DFT (PBEsol) run on 3C-elemental silver, substitutional Mg impurity (Mg_Ag), 1 of 27 replaced (remark: doubtful) finished: density of states within about 0.4 eV of the Fermi level = 0.304 states/eV per atom
DFT (PBE) run on monoclinic SiO2 (silicon dioxide) [C2], O-site N (N_O) (site 4 of 5), 1 of 16 replaced finished: lattice constant a = 7.820 Å, lattice constant b = 12.04 Å, lattice constant c = 5.023 Å, mean distance from the doped site to its 2 nearest neighbours = 1.688 Å, change in volume per atom = 1.755 %
DFT (PBE) run on orthorhombic ordered Ta0.5Nb0.5N [Pmma], Nb-site Zr (Zr_Nb), 1 of 8 replaced finished: density of states within about 0.4 eV of the Fermi level = 0.223 states/eV per atom
DFT-LDA run on cubic ordered GaSb0.75P0.25 [P-43m], Sb-site Te (Te_Sb), 8.33% Te-doped (remark: doubtful) finished: density of states within about 0.4 eV of the Fermi level = 0.127 states/eV per atom
DFT (PBEsol) run on bcc wolfram (110), 6.7 Å thick finished: work function = 4.9 eV [measured: work function = 5.25 eV (bcc, single crystal, (110) face, field emission retarding potential)]
DFT (PBEsol) run on fluorite calcium difluoride, neutral F vacancy (V_F), supercell of 24 atoms finished: computed widest gap near the Fermi level = 5.423 eV, computed gap between filled and empty levels = 0.699 eV [measured: undoped CaF2 (Fm-3m): band gap = 11.92 eV]
DFT-LDA run on rhombohedral Bi1 S1 Sb3 Te5 [R3m], Te-site As (As_Te) (site 1 of 5), 1 of 20 replaced (remark: doubtful: it includes the strain energy of another functional's geometry) finished: substitution energy = 0.6 eV
DFT (PBE) run on β-trisilicon tetranitride, neutral Li interstitial defect (Li_i), 28-site supercell, μ_N at the N-rich limit finished: formation energy = 2.2 eV